Calculated properties

Compound & Symmetry & Method & Result \\
\hline
RhSi & P21/c & r²SCAN & K$_0$ 193 GPa \\
Mo$_{0.75}$W$_{0.25}$Se$_2$/WSSe van der Waals heterostructure & - & r2SCAN+rVV10 with HSE06 band edges & CBM of Mo$_{0.75}$W$_{0.25}$Se$_2$ relative to WSSe -0.413 eV \\